Computed values

| compound | symmetry | system | theory | remark | formation energy E_f [eV] |
|---|---|---|---|---|---|
| As3 S1 Sn4 | No. 65 | point defect Sn_As[0] (site 1 of 2), 32-atom cell, chemical potentials of the pure elements | HSE06 | doubtful: it includes the strain energy of another functional's geometry | 0.89 |
| Co1 Ir1 W2 | No. 123 | point defect Co_Ir[0], 32-atom cell, chemical potentials of the pure elements | PET-OMat-S (machine-learned potential) | - | 0.80 |